Relaxed structures from a DFT study of N on Si's site at the Si core of the basal 30° Shockley partial in SiC (P63mc)

They can include metastable forms and reference structures, such as a clean host or a free molecule. Learned potentials proposed many of the starting structures, and made any amorphous part.

The defect in the dipole's cell (C448NSi447, net moment 1 μB), relaxed in r2SCAN:
896
Lattice="19.1785 -20.1684 -0.681 18.2296 20.1684 0.7312 0 0 12.3107" pbc="T T T"
C 20.711 -0.311 0.023
Si 11.868 0.265 0.049
Si 17.145 0.311 0.039
Si 20.817 -2.199 0.144
C 15.394 -0.33 0.092
Si 27.647 0.601 0.119
C 17.276 -17.956 0.184
Si 20.837 -17.332 0.191
C 20.889 -15.442 0.245
C 20.895 -5.353 0.247
Si 19.104 -4.728 0.234
C 19.051 -2.833 0.165
C 24.439 -2.789 0.2
Si 15.49 -2.219 0.197
Si 26.22 -2.123 0.229
C 15.558 -15.432 0.277
Si 19.116 -14.808 0.254
C 19.143 -12.913 0.287
C 24.503 -12.925 0.313
Si 15.588 -12.286 0.32
Si 20.927 -12.289 0.289
C 15.594 -10.403 0.322
C 20.933 -10.398 0.303
Si 17.37 -9.771 0.301
Si 22.714 -9.761 0.325
C 17.361 -7.879 0.286
C 22.705 -7.861 0.32
Si 15.582 -7.261 0.299
Si 20.918 -7.243 0.287
C 15.561 -5.376 0.274
Si 13.78 -4.757 0.312
Si 24.474 -4.689 0.287
C 13.74 -2.863 0.278
Si 10.248 -2.32 0.337
C 13.809 -12.9 0.357
C 10.258 -10.397 0.424
C 26.288 -10.4 0.386
Si 12.037 -9.777 0.372
C 12.032 -7.895 0.355
Si 10.252 -7.289 0.416
Si 26.283 -7.206 0.396
C 10.248 -5.416 0.421
C 26.279 -5.293 0.366
Si 28.07 -9.763 0.452
C 28.065 -7.849 0.478
Si 8.477 -4.788 0.494
Si 29.885 -4.676 0.548
C 8.485 -2.909 0.534
C 31.664 -5.337 0.595
C 29.922 -2.768 0.614
Si 4.997 -2.223 0.648
Si 8.666 0.247 0.591
C 3.218 -2.846 0.663
Si 31.747 -2.185 0.685
C 5.073 -0.329 0.746
C 31.905 -0.294 0.823
Si 3.325 0.312 0.774
Si 35.422 0.322 0.831
Si 30.203 0.39 0.888
C 3.426 2.202 0.87
Si 7.051 2.788 0.937
C 8.848 2.115 0.989
C 30.253 2.276 0.997
Si 33.749 2.849 0.951
C 7.091 4.686 0.995
Si 5.304 5.339 0.963
Si 7.112 7.863 1.041
Si 28.535 2.992 1.111
C 28.505 4.835 1.147
Si 10.699 5.299 1.123
Si 32.025 5.38 1.058
C 10.69 7.215 1.125
Si 26.721 5.406 1.238
C 26.712 7.286 1.231
Si 12.473 7.857 1.207
Si 28.491 7.898 1.168
C 12.463 9.758 1.216
Si 24.928 10.392 1.227
C 24.928 12.275 1.222
Si 12.467 12.933 1.247
C 24.995 2.236 1.316
C 12.498 4.685 1.26
C 23.188 4.742 1.325
Si 16.079 5.351 1.331
Si 21.41 5.367 1.348
C 16.053 7.248 1.285
C 21.388 7.259 1.312
Si 17.829 7.876 1.306
Si 23.16 7.885 1.287
C 17.818 9.766 1.293
C 23.152 9.767 1.267
Si 14.247 10.395 1.262
Si 19.597 10.397 1.292
C 14.249 12.297 1.281
C 19.602 12.291 1.299
Si 17.826 12.915 1.307
Si 23.158 12.904 1.269
C 17.85 14.806 1.337
C 23.173 14.788 1.299
Si 16.078 15.441 1.335
Si 21.409 15.429 1.335
C 14.341 2.19 1.427
C 19.707 2.214 1.436
Si 12.525 2.787 1.357
Si 17.919 2.836 1.433
Si 23.227 2.854 1.383
C 17.867 4.726 1.363
C 16.129 17.336 1.395
Si 17.92 17.964 1.413
C 23.346 -0.297 1.545
Si 19.807 0.319 1.545
Si 25.1 0.345 1.501
C 18.003 19.859 1.491
C 18.058 -0.322 1.582
Si 14.452 0.298 1.605
C 19.933 -17.959 1.716
Si 18.171 -17.328 1.733
C 16.392 -2.847 1.736
C 21.727 -2.823 1.704
Si 18.148 -2.211 1.692
Si 23.499 -2.179 1.706
C 12.662 -0.352 1.697
C 18.219 -15.439 1.788
Si 16.451 -14.804 1.817
Si 21.794 -14.814 1.794
C 16.474 -12.912 1.849
C 21.82 -12.915 1.826
Si 18.254 -12.289 1.831
Si 23.608 -12.292 1.85
C 18.261 -10.401 1.838
Si 20.039 -9.767 1.838
C 14.694 -7.882 1.847
C 20.03 -7.872 1.827
Si 18.247 -7.253 1.818
C 18.224 -5.365 1.784
C 23.579 -5.335 1.824
Si 16.44 -4.74 1.795
Si 21.78 -4.717 1.781
C 27.184 -2.713 1.833
Si 12.827 -2.235 1.809
Si 12.926 -12.277 1.908
C 12.928 -10.4 1.903
C 23.61 -10.395 1.87
Si 14.703 -9.772 1.864
Si 25.394 -9.757 1.915
C 25.387 -7.845 1.923
Si 12.912 -7.268 1.882
Si 23.596 -7.229 1.864
C 12.893 -5.381 1.867
Si 11.112 -4.76 1.943
Si 27.184 -4.646 1.913
Si 9.365 -9.781 1.972
C 9.362 -7.904 1.96
Si 7.589 -7.281 2.02
Si 28.963 -7.214 2.034
C 7.596 -5.405 2.044
C 11.066 -2.834 1.951
N 27.922 0.745 1.969
C 28.968 -5.306 2.051
Si 5.837 -4.753 2.103
Si 7.664 -2.261 2.116
Si 28.983 -2.08 2.129
Si 32.576 -4.713 2.156
C 5.875 -2.859 2.161
C 32.626 -2.817 2.222
Si 2.346 -2.21 2.213
C 7.826 -0.369 2.194
Si 34.427 -2.198 2.261
C 2.419 -0.314 2.29
Si 0.667 0.319 2.312
Si 6.025 0.286 2.275
C 34.52 -0.304 2.36
C 29.128 -0.116 2.36
Si 32.764 0.335 2.393
C 6.126 2.174 2.443
Si 4.345 2.82 2.427
C 32.858 2.223 2.488
C 4.396 4.713 2.485
C 27.701 2.18 2.573
Si 9.782 2.728 2.62
Si 31.114 2.873 2.553
C 9.792 4.647 2.626
C 31.136 4.756 2.605
Si 8.002 5.311 2.559
C 8.009 7.224 2.585
Si 29.377 5.411 2.682
C 29.38 7.288 2.699
Si 9.793 7.853 2.653
C 9.787 9.76 2.68
Si 11.568 10.399 2.746
Si 25.891 2.818 2.812
C 25.862 4.725 2.791
Si 13.396 5.331 2.801
Si 24.075 5.362 2.845
C 13.376 7.234 2.761
C 24.056 7.257 2.821
Si 15.155 7.869 2.812
Si 20.497 7.88 2.848
Si 25.823 7.891 2.775
C 15.142 9.763 2.807
C 20.487 9.767 2.83
C 25.817 9.767 2.757
Si 16.925 10.396 2.829
Si 22.263 10.396 2.809
C 11.566 12.309 2.771
C 16.929 12.293 2.841
C 22.267 12.286 2.81
Si 15.149 12.92 2.829
Si 20.495 12.912 2.838
C 11.608 2.136 2.899
C 22.356 2.223 2.941
C 15.192 4.715 2.87
C 20.53 4.732 2.898
Si 18.748 5.359 2.894
C 18.723 7.254 2.852
C 15.173 14.812 2.859
C 20.515 14.8 2.868
Si 18.747 15.435 2.885
C 18.793 17.33 2.942
C 17.038 2.206 2.982
Si 15.24 2.824 2.954
Si 20.578 2.843 2.961
C 15.403 -0.334 3.136
C 20.694 -0.314 3.105
C 25.85 -0.323 3.063
Si 17.149 0.31 3.096
Si 22.443 0.328 3.065
C 19.046 -2.835 3.245
Si 20.81 -2.202 3.223
C 17.274 -17.956 3.263
Si 20.838 -17.333 3.267
C 20.89 -15.442 3.323
Si 19.116 -14.808 3.332
C 15.561 -5.377 3.348
C 20.893 -5.355 3.326
Si 19.102 -4.73 3.312
C 13.741 -2.868 3.334
C 24.428 -2.802 3.28
Si 15.49 -2.223 3.262
Si 26.221 -2.115 3.309
Si 11.792 0.255 3.297
C 15.558 -15.433 3.355
C 13.81 -12.904 3.435
C 19.143 -12.913 3.365
C 24.501 -12.922 3.391
Si 15.588 -12.287 3.396
Si 20.927 -12.289 3.367
C 15.593 -10.404 3.397
C 20.932 -10.398 3.38
Si 12.036 -9.779 3.448
Si 17.37 -9.772 3.378
Si 22.714 -9.763 3.402
C 12.032 -7.896 3.432
C 17.361 -7.88 3.362
C 22.704 -7.862 3.398
Si 15.582 -7.262 3.376
Si 20.917 -7.245 3.365
C 26.277 -5.297 3.442
Si 13.781 -4.759 3.385
Si 24.47 -4.696 3.365
C 10.256 -10.398 3.501
C 26.288 -10.4 3.463
Si 28.071 -9.762 3.529
Si 10.252 -7.291 3.484
Si 26.283 -7.207 3.472
C 10.246 -5.419 3.491
C 28.066 -7.849 3.555
Si 8.475 -4.794 3.583
Si 29.879 -4.667 3.613
C 8.473 -2.92 3.645
Si 10.228 -2.318 3.598
C 31.659 -5.332 3.67
C 3.219 -2.846 3.734
C 29.908 -2.746 3.667
Si 4.998 -2.223 3.717
Si 31.73 -2.174 3.759
C 5.082 -0.328 3.79
Si 3.329 0.311 3.831
Si 8.594 0.262 3.841
C 31.806 -0.283 3.895
Si 35.421 0.323 3.908
C 3.429 2.201 3.945
Si 30.036 0.385 3.968
Si 7.037 2.803 4.022
Si 33.746 2.848 4.032
Si 5.301 5.344 4.041
C 8.813 2.138 4.085
C 30.222 2.248 4.097
C 7.083 4.696 4.074
Si 32.024 5.376 4.138
Si 7.112 7.863 4.118
C 10.218 -0.508 4.16
Si 28.478 2.849 4.175
C 28.478 4.747 4.206
Si 10.701 5.299 4.197
C 10.691 7.215 4.201
Si 28.486 7.897 4.243
C 12.504 4.69 4.331
Si 26.717 5.385 4.309
C 26.713 7.272 4.304
Si 12.473 7.856 4.284
C 12.463 9.758 4.294
C 23.152 9.766 4.34
Si 14.246 10.396 4.339
Si 24.928 10.392 4.302
C 24.929 12.275 4.298
Si 12.465 12.936 4.324
Si 23.158 12.905 4.343
C 25 2.24 4.4
Si 12.538 2.797 4.428
C 17.866 4.724 4.441
C 23.189 4.743 4.402
Si 16.077 5.349 4.409
Si 21.41 5.367 4.422
C 16.052 7.247 4.363
C 21.388 7.259 4.388
Si 17.829 7.876 4.383
Si 23.16 7.884 4.36
C 17.817 9.766 4.37
Si 19.597 10.397 4.37
C 14.247 12.299 4.358
C 19.602 12.291 4.376
Si 17.826 12.915 4.385
C 17.85 14.805 4.415
C 23.173 14.789 4.372
Si 16.078 15.44 4.413
Si 21.409 15.429 4.41
C 14.358 2.192 4.499
C 19.704 2.213 4.516
Si 17.916 2.834 4.512
Si 23.228 2.856 4.454
C 16.129 17.335 4.472
Si 17.92 17.964 4.49
C 23.319 -0.299 4.629
Si 19.795 0.317 4.627
Si 25.063 0.352 4.561
C 18.001 19.859 4.57
C 18.039 -0.321 4.664
Si 14.537 0.297 4.667
C 19.936 -17.96 4.793
Si 18.171 -17.329 4.81
C 16.38 -2.843 4.815
C 21.721 -2.826 4.782
Si 18.14 -2.21 4.771
Si 23.49 -2.181 4.779
C 12.847 -0.367 4.754
C 18.219 -15.439 4.865
Si 16.45 -14.804 4.895
Si 21.792 -14.81 4.872
C 16.473 -12.911 4.927
C 21.819 -12.913 4.904
Si 18.254 -12.289 4.909
Si 23.607 -12.292 4.928
C 18.26 -10.401 4.916
C 23.61 -10.395 4.948
Si 14.706 -9.78 4.942
Si 20.039 -9.768 4.916
C 14.704 -7.896 4.924
C 20.029 -7.872 4.905
Si 18.245 -7.253 4.896
Si 23.595 -7.232 4.942
C 12.926 -5.421 4.945
C 18.22 -5.365 4.862
C 23.577 -5.34 4.903
Si 16.434 -4.738 4.873
Si 21.778 -4.72 4.859
C 27.187 -2.73 4.914
Si 12.873 -2.262 4.883
Si 12.922 -12.282 4.982
C 12.926 -10.403 4.98
Si 9.366 -9.778 5.049
Si 25.394 -9.757 4.993
C 9.364 -7.896 5.038
C 25.387 -7.846 5.001
Si 12.929 -7.288 4.96
Si 11.153 -4.84 5.017
Si 27.181 -4.653 4.99
C 11.166 -3.01 5.02
Si 7.588 -7.283 5.099
Si 28.964 -7.213 5.109
C 7.589 -5.409 5.124
C 28.971 -5.304 5.124
Si 5.827 -4.759 5.181
Si 32.575 -4.714 5.231
C 5.842 -2.872 5.241
Si 7.601 -2.253 5.197
Si 29.008 -2.131 5.221
C 32.623 -2.817 5.291
Si 2.353 -2.21 5.29
Si 34.424 -2.198 5.333
C 7.614 -0.359 5.294
C 2.437 -0.314 5.366
C 34.507 -0.303 5.423
Si 0.674 0.318 5.388
Si 5.929 0.302 5.366
Si 32.747 0.335 5.449
C 29.144 -0.251 5.506
C 6.102 2.188 5.523
Si 4.335 2.832 5.507
C 32.848 2.222 5.561
Si 31.099 2.866 5.632
C 4.39 4.721 5.563
Si 8.004 5.312 5.636
Si 9.8 2.741 5.688
C 9.798 4.654 5.703
C 31.129 4.75 5.679
Si 29.366 5.392 5.74
C 8.009 7.224 5.663
Si 9.793 7.853 5.731
C 27.59 2.355 5.757
C 13.374 7.232 5.84
C 29.374 7.275 5.763
Si 25.821 7.892 5.849
C 9.787 9.76 5.757
C 25.818 9.769 5.832
Si 11.568 10.399 5.823
C 11.567 12.308 5.848
C 10.244 -0.516 5.9
Si 25.838 2.917 5.9
C 25.825 4.786 5.875
Si 13.394 5.328 5.882
Si 24.055 5.391 5.924
C 18.723 7.254 5.929
C 24.045 7.275 5.899
Si 15.154 7.868 5.889
Si 20.497 7.881 5.924
C 15.142 9.762 5.884
C 20.487 9.768 5.907
Si 16.924 10.395 5.906
Si 22.264 10.397 5.885
C 16.929 12.293 5.918
C 22.268 12.287 5.886
Si 15.149 12.92 5.906
Si 20.495 12.913 5.915
C 15.172 14.812 5.936
C 20.516 14.801 5.945
C 11.638 2.155 5.958
C 22.36 2.226 6.02
Si 15.237 2.823 6.035
Si 20.58 2.845 6.039
C 15.191 4.714 5.951
C 20.532 4.734 5.974
Si 18.749 5.36 5.97
Si 18.748 15.436 5.962
C 18.796 17.331 6.019
C 25.93 -0.293 6.09
Si 22.438 0.332 6.146
Si 27.572 0.544 6.147
C 17.036 2.206 6.065
C 15.395 -0.33 6.248
C 20.694 -0.314 6.187
Si 11.868 0.265 6.204
Si 17.146 0.311 6.196
C 17.27 -17.956 6.338
Si 20.837 -17.332 6.346
C 19.046 -2.836 6.322
Si 20.81 -2.202 6.301
C 15.553 -15.433 6.431
C 20.89 -15.442 6.4
Si 19.116 -14.808 6.409
C 19.143 -12.913 6.442
Si 20.927 -12.289 6.445
C 17.361 -7.879 6.441
Si 20.917 -7.245 6.443
C 15.561 -5.376 6.429
C 20.893 -5.355 6.405
Si 19.102 -4.73 6.39
Si 24.467 -4.698 6.442
C 13.74 -2.864 6.433
C 24.422 -2.805 6.355
Si 15.49 -2.219 6.353
Si 26.197 -2.141 6.371
C 13.806 -12.904 6.512
C 24.503 -12.925 6.469
Si 15.586 -12.288 6.474
C 15.592 -10.404 6.477
C 20.933 -10.398 6.458
C 26.289 -10.4 6.541
Si 12.036 -9.778 6.527
Si 17.369 -9.772 6.456
Si 22.714 -9.762 6.481
C 12.032 -7.896 6.51
C 22.705 -7.862 6.478
Si 15.581 -7.262 6.454
C 26.277 -5.298 6.522
Si 13.78 -4.757 6.468
Si 10.248 -2.32 6.492
C 10.258 -10.4 6.576
Si 28.071 -9.762 6.606
C 28.067 -7.847 6.632
Si 10.252 -7.289 6.57
Si 26.283 -7.208 6.551
C 10.248 -5.417 6.576
Si 8.478 -4.788 6.649
C 31.668 -5.342 6.749
Si 29.89 -4.688 6.697
C 8.485 -2.909 6.689
Si 8.667 0.247 6.746
C 3.218 -2.846 6.818
C 29.932 -2.791 6.754
Si 4.997 -2.223 6.803
Si 31.746 -2.185 6.838
C 5.073 -0.329 6.901
Si 3.325 0.312 6.929
C 31.871 -0.292 6.98
Si 35.411 0.323 6.981
C 3.427 2.202 7.025
Si 30.134 0.349 7.056
C 8.848 2.115 7.144
Si 7.051 2.788 7.092
Si 33.74 2.846 7.106
Si 5.305 5.339 7.118
C 30.203 2.244 7.17
C 7.091 4.686 7.151
Si 32.018 5.375 7.214
Si 7.113 7.863 7.196
Si 28.479 2.963 7.281
C 28.49 4.818 7.305
Si 10.699 5.299 7.278
C 10.69 7.215 7.28
Si 28.488 7.893 7.318
C 12.498 4.686 7.416
Si 26.711 5.413 7.391
C 16.053 7.248 7.44
C 26.709 7.29 7.384
Si 12.473 7.857 7.362
Si 23.156 7.891 7.44
C 12.464 9.758 7.371
C 17.818 9.766 7.448
C 23.151 9.771 7.42
Si 14.248 10.394 7.417
Si 19.597 10.397 7.447
Si 24.928 10.392 7.38
C 14.25 12.295 7.436
C 24.928 12.275 7.376
Si 12.47 12.93 7.402
Si 23.158 12.904 7.423
C 25.001 2.249 7.481
Si 12.525 2.787 7.512
Si 23.226 2.861 7.537
C 17.868 4.726 7.518
C 23.185 4.749 7.481
Si 16.079 5.351 7.486
Si 21.407 5.369 7.502
C 21.386 7.262 7.466
Si 17.829 7.876 7.461
C 19.602 12.291 7.453
Si 17.825 12.916 7.462
C 17.849 14.806 7.491
C 23.172 14.788 7.454
Si 16.076 15.441 7.489
Si 21.408 15.429 7.49
C 16.125 17.338 7.547
Si 25.07 0.35 7.63
C 14.341 2.19 7.582
C 19.708 2.215 7.594
Si 17.92 2.837 7.59
Si 17.917 17.964 7.566
C 17.995 19.86 7.642
C 18.058 -0.322 7.743
C 23.34 -0.3 7.709
Si 19.806 0.32 7.71
Si 18.148 -2.21 7.85
Si 14.452 0.299 7.761
C 19.933 -17.959 7.869
Si 18.17 -17.328 7.885
C 18.218 -15.438 7.941
Si 21.795 -14.814 7.949
C 18.223 -5.365 7.941
Si 21.779 -4.719 7.938
C 16.391 -2.847 7.892
C 21.725 -2.824 7.861
Si 23.497 -2.184 7.86
C 12.662 -0.352 7.852
Si 16.45 -14.803 7.969
C 16.473 -12.911 8.003
C 21.82 -12.915 7.982
Si 18.254 -12.289 7.986
Si 23.608 -12.292 8.005
C 18.26 -10.401 7.994
C 23.611 -10.395 8.026
Si 14.702 -9.772 8.019
Si 20.039 -9.767 7.994
C 14.694 -7.881 8.002
C 20.03 -7.872 7.984
Si 12.912 -7.268 8.037
Si 18.247 -7.253 7.974
Si 23.596 -7.23 8.021
C 12.893 -5.381 8.023
C 23.579 -5.335 7.984
Si 16.439 -4.74 7.951
C 27.202 -2.718 7.985
Si 12.827 -2.235 7.964
Si 12.925 -12.275 8.061
C 12.928 -10.399 8.057
Si 9.365 -9.78 8.125
Si 25.394 -9.757 8.071
C 9.362 -7.903 8.114
C 25.387 -7.845 8.08
Si 11.112 -4.76 8.098
Si 27.187 -4.65 8.066
C 11.066 -2.834 8.106
Si 7.589 -7.281 8.175
Si 28.965 -7.217 8.19
C 7.596 -5.404 8.199
C 28.974 -5.31 8.207
Si 5.837 -4.753 8.258
Si 32.577 -4.716 8.312
C 5.874 -2.859 8.316
Si 7.664 -2.261 8.271
Si 29.047 -2.152 8.3
C 7.826 -0.369 8.35
C 32.626 -2.819 8.377
Si 2.345 -2.21 8.367
Si 34.427 -2.198 8.415
C 2.417 -0.314 8.443
Si 6.025 0.286 8.43
C 34.516 -0.303 8.512
Si 0.665 0.319 8.463
Si 32.757 0.334 8.546
Si 27.636 0.55 8.511
C 29.275 -0.287 8.611
C 6.126 2.174 8.598
C 32.847 2.222 8.64
Si 4.345 2.82 8.582
C 4.396 4.713 8.641
Si 31.095 2.864 8.709
Si 8.002 5.311 8.714
C 8.009 7.224 8.74
Si 9.781 2.728 8.775
C 9.792 4.647 8.781
C 31.128 4.752 8.759
Si 29.371 5.413 8.837
Si 9.793 7.853 8.809
C 9.787 9.76 8.835
C 27.624 2.37 8.856
C 13.376 7.234 8.917
C 29.378 7.29 8.851
Si 25.82 7.898 8.93
C 25.817 9.772 8.911
Si 11.569 10.397 8.901
C 11.568 12.306 8.926
Si 25.857 2.917 8.986
C 15.192 4.715 9.026
C 25.831 4.789 8.953
Si 13.396 5.331 8.957
Si 18.748 5.36 9.049
Si 24.057 5.393 9.003
C 18.723 7.255 9.007
C 24.045 7.278 8.977
Si 15.155 7.868 8.967
Si 20.496 7.882 9.003
C 15.143 9.762 8.962
C 20.487 9.768 8.985
Si 16.925 10.395 8.984
Si 22.263 10.399 8.964
C 16.93 12.293 8.996
C 22.267 12.287 8.965
Si 15.15 12.919 8.984
Si 20.494 12.913 8.993
C 15.174 14.812 9.014
C 20.514 14.8 9.023
Si 18.746 15.436 9.04
C 11.607 2.136 9.054
C 17.038 2.206 9.138
C 22.363 2.227 9.1
Si 15.24 2.825 9.11
Si 20.581 2.845 9.118
C 20.531 4.734 9.054
C 18.791 17.33 9.095
C 26.065 -0.243 9.184
Si 22.461 0.334 9.232
C 15.402 -0.334 9.293
C 20.709 -0.311 9.269
Si 17.149 0.311 9.254
C 17.276 -17.955 9.414
Si 20.838 -17.333 9.421
C 19.05 -2.833 9.402
C 24.448 -2.786 9.43
Si 15.49 -2.223 9.418
Si 20.816 -2.199 9.381
C 15.558 -15.431 9.507
C 20.89 -15.442 9.477
Si 19.116 -14.808 9.486
C 19.143 -12.913 9.519
C 24.501 -12.922 9.546
Si 15.588 -12.285 9.55
Si 20.927 -12.289 9.522
C 20.933 -10.398 9.536
Si 17.37 -9.771 9.533
C 17.362 -7.879 9.517
Si 15.582 -7.261 9.532
Si 20.917 -7.244 9.522
C 15.561 -5.376 9.504
C 20.894 -5.353 9.484
Si 13.781 -4.759 9.54
Si 19.103 -4.728 9.469
Si 24.477 -4.688 9.519
C 13.741 -2.868 9.49
Si 26.236 -2.115 9.453
Si 11.792 0.255 9.453
C 13.81 -12.899 9.587
C 15.594 -10.402 9.552
C 26.289 -10.4 9.619
Si 12.037 -9.775 9.603
Si 22.714 -9.762 9.559
C 12.033 -7.894 9.587
C 22.705 -7.861 9.556
Si 10.252 -7.29 9.639
Si 26.284 -7.206 9.628
C 10.246 -5.419 9.646
C 26.281 -5.294 9.598
C 10.258 -10.392 9.656
Si 28.071 -9.763 9.685
C 28.067 -7.849 9.711
Si 8.475 -4.794 9.738
C 31.668 -5.343 9.828
Si 29.889 -4.69 9.784
C 8.473 -2.92 9.8
Si 10.227 -2.318 9.753
C 3.218 -2.846 9.889
C 29.931 -2.79 9.852
Si 4.998 -2.223 9.872
Si 31.744 -2.18 9.925
C 5.081 -0.328 9.945
Si 3.328 0.311 9.985
Si 8.593 0.262 9.996
C 31.857 -0.286 10.082
Si 35.426 0.323 10.06
C 3.429 2.201 10.1
Si 30.098 0.365 10.165
C 8.812 2.139 10.241
Si 7.037 2.803 10.177
Si 33.749 2.85 10.179
C 7.083 4.696 10.23
Si 5.301 5.344 10.196
C 10.217 -0.508 10.315
C 30.214 2.249 10.256
Si 32.026 5.382 10.287
Si 7.112 7.863 10.274
Si 28.481 2.922 10.381
C 28.49 4.798 10.392
Si 10.701 5.299 10.353
C 10.691 7.215 10.356
Si 12.473 7.856 10.439
Si 28.489 7.905 10.398
C 12.464 9.758 10.449
C 12.504 4.69 10.487
Si 26.716 5.411 10.472
C 16.053 7.247 10.519
C 21.386 7.262 10.544
C 26.713 7.291 10.463
Si 17.829 7.876 10.539
Si 23.156 7.892 10.518
C 17.818 9.765 10.526
C 23.151 9.772 10.498
Si 14.248 10.393 10.495
Si 19.597 10.397 10.526
Si 24.928 10.395 10.458
C 14.251 12.295 10.514
C 19.602 12.291 10.532
C 24.929 12.277 10.453
Si 12.47 12.929 10.48
Si 17.826 12.915 10.54
Si 23.158 12.905 10.499
C 23.173 14.789 10.527
C 25.012 2.264 10.559
Si 12.538 2.797 10.583
Si 23.232 2.862 10.615
C 17.866 4.725 10.596
C 23.187 4.75 10.559
Si 16.078 5.349 10.564
Si 21.408 5.37 10.58
C 17.85 14.805 10.57
Si 16.078 15.44 10.568
Si 21.408 15.429 10.565
C 16.129 17.335 10.627
Si 17.92 17.964 10.645
Si 25.156 0.38 10.709
C 14.357 2.192 10.654
C 19.705 2.214 10.671
Si 17.917 2.835 10.668
C 18.004 19.859 10.722
C 18.042 -0.32 10.82
C 23.397 -0.286 10.779
Si 14.536 0.298 10.823
Si 19.799 0.319 10.784
C 19.936 -17.96 10.947
C 21.737 -2.817 10.936
Si 18.142 -2.209 10.927
Si 23.513 -2.173 10.935
C 12.846 -0.367 10.909
Si 18.172 -17.329 10.964
C 18.219 -15.439 11.02
Si 16.451 -14.803 11.048
Si 21.791 -14.811 11.028
C 18.22 -5.364 11.018
Si 16.435 -4.737 11.029
Si 21.784 -4.714 11.014
C 16.381 -2.842 10.97
Si 12.872 -2.262 11.038
C 16.473 -12.91 11.082
C 21.819 -12.913 11.06
Si 12.928 -12.272 11.139
Si 18.254 -12.289 11.064
Si 23.607 -12.292 11.084
C 12.93 -10.396 11.135
C 18.26 -10.401 11.071
C 23.611 -10.395 11.104
Si 14.708 -9.776 11.097
Si 20.039 -9.767 11.072
Si 25.394 -9.756 11.149
C 14.705 -7.893 11.08
C 20.029 -7.871 11.061
Si 12.929 -7.287 11.115
Si 18.245 -7.252 11.052
Si 23.597 -7.227 11.097
C 12.926 -5.42 11.1
C 23.583 -5.331 11.057
Si 27.186 -4.647 11.146
C 27.195 -2.717 11.07
Si 9.367 -9.775 11.205
C 9.365 -7.895 11.194
C 25.388 -7.844 11.157
Si 11.152 -4.84 11.173
C 11.166 -3.01 11.176
Si 7.588 -7.282 11.255
Si 28.964 -7.216 11.269
C 7.588 -5.409 11.279
C 28.971 -5.309 11.289
Si 5.827 -4.759 11.337
Si 32.578 -4.717 11.389
C 5.842 -2.872 11.396
Si 7.6 -2.253 11.353
Si 2.353 -2.21 11.445
Si 29.018 -2.125 11.384
C 7.614 -0.359 11.45
C 32.631 -2.822 11.454
Si 34.431 -2.199 11.493
C 2.438 -0.314 11.521
Si 0.675 0.317 11.543
Si 5.928 0.302 11.522
C 34.534 -0.304 11.585
Si 32.787 0.337 11.609
C 29.159 -0.23 11.697
C 6.101 2.188 11.678
C 32.866 2.226 11.712
Si 4.334 2.832 11.662
C 4.389 4.721 11.719
Si 9.8 2.741 11.843
Si 31.124 2.883 11.772
C 31.14 4.765 11.83
Si 8.004 5.312 11.791
C 8.009 7.224 11.818
C 27.606 2.372 11.945
C 9.798 4.654 11.858
Si 29.382 5.427 11.902
C 29.382 7.299 11.924
Si 9.793 7.853 11.886
C 9.787 9.76 11.913
C 25.828 4.793 12.034
Si 13.394 5.328 12.038
C 13.374 7.232 11.995
Si 15.154 7.867 12.045
Si 25.821 7.897 12.009
C 15.143 9.762 12.04
C 25.818 9.773 11.99
Si 11.569 10.398 11.979
Si 22.264 10.397 12.043
C 11.567 12.307 12.005
C 22.268 12.287 12.043
C 10.243 -0.516 12.055
C 11.638 2.155 12.113
Si 25.847 2.927 12.069
C 15.191 4.714 12.107
C 20.532 4.734 12.131
Si 18.749 5.36 12.127
Si 24.056 5.394 12.081
C 18.724 7.254 12.085
C 24.046 7.278 12.054
Si 20.497 7.881 12.082
C 20.487 9.768 12.063
Si 16.925 10.395 12.062
C 16.93 12.292 12.074
Si 15.15 12.918 12.062
Si 20.495 12.913 12.071
C 15.175 14.811 12.092
C 20.517 14.801 12.101
Si 18.748 15.436 12.118
C 17.036 2.206 12.219
C 22.363 2.226 12.173
Si 15.236 2.824 12.19
Si 20.582 2.844 12.194
C 18.796 17.331 12.174
C 26.027 -0.253 12.297
Si 22.466 0.333 12.293
